| Compound | Space group | Case | Theory | Remark | Result |
|---|---|---|---|---|---|
| BaLaMn2S5 | P4/mmm | -1.5% biaxial strain in the (001) plane | r2SCAN | - | density of electronic states g(E) within roughly 0.2 eV on either side of the Fermi level 0.181 states/eV per atom; spin polarisation of the electronic states near the Fermi level 63.14 %; largest on-site spin moment 3.897 Bohr magnetons |
| Ni2CuSn | P4/mmm | on the lattice of Pd2CuSn | PBEsol | - | density of electronic states g(E) within roughly 0.2 eV on either side of the Fermi level 0.640 states/eV per atom; ⟨v$_{F}$⟩ 4.143 10⁵ m/s; Voigt–Reuss–Hill shear modulus 35.22 GPa; Hill Young's modulus E$_{H}$ 90.15 GPa; elastic modulus C$_{11}$ 107.0 GPa; elastic modulus C$_{12}$ 48.14 GPa |
| TaNbRuCo$_{3}$ | R3m | +2.4% biaxial strain in the (11-20) plane | PBEsol | - | density of electronic states g(E) within roughly 0.2 eV on either side of the Fermi level 1.498 states/eV per atom; spin polarisation of the electronic states near the Fermi level -5.86 %; largest on-site spin moment 0.459 Bohr magnetons; total energy per atom referenced to zero strain 18.98 meV per atom; mean in-plane stress (negative in compression) 9.514 GPa |
| Sc$_{2}$Rh$_{4}$Au$_{2}$B | I4/mmm | - | r2SCAN | - | density of electronic states g(E) within roughly 0.2 eV on either side of the Fermi level 0.416 states/eV per atom |
| Fe$_{4}$Pt$_{3}$Mn | Pmmm | - | HSE06 | doubtful: the cell isn't fully relaxed | density of electronic states g(E) within roughly 0.2 eV on either side of the Fermi level 0.280 states/eV per atom; spin polarisation of the electronic states near the Fermi level -38.33 %; largest on-site spin moment 4.157 Bohr magnetons |
| InB3PBi3 | Pmm2 | - | LAK | - | density of electronic states g(E) within roughly 0.2 eV on either side of the Fermi level 0.186 states/eV per atom |
| CoPd$_{4}$Zn | P4/mmm | at 3 GPa | PBEsol | - | density of electronic states g(E) within roughly 0.2 eV on either side of the Fermi level 0.760 states/eV per atom; spin polarisation of the electronic states near the Fermi level -53.07 %; largest on-site spin moment 2.018 Bohr magnetons; magnetocrystalline anisotropy K per atom (K > 0 for an easy axis) -0.062 meV per atom; volumetric magnetocrystalline anisotropy K$_{mc}$ (positive for easy axis, negative for easy plane) -0.744 MJ/m³; orbital moment of the most magnetic element 0.101 Bohr magnetons |
| Au$_{5}$CoNi$_{2}$ | I4/mmm | - | SOGGA | - | density of electronic states g(E) within roughly 0.2 eV on either side of the Fermi level 1.131 states/eV per atom; spin polarisation of the electronic states near the Fermi level -70.15 %; largest on-site spin moment 1.797 Bohr magnetons |